First-principles data

| Crystal | Space group | Theory | Calculated lowest direct bandgap [eV] | measured |
|---|---|---|---|---|
| 2-MnP4 | P-1 | PBE0 | 2.44 | MnP4 (monoclinic 8-layer (8L), C2/c): band gap 0.28 eV (single crystal, thermal gap, twice the resistivity activation energy, resistivity vs temperature) |
| Al1 Br3 | P2₁/c | r2SCANh | 5.43 | - |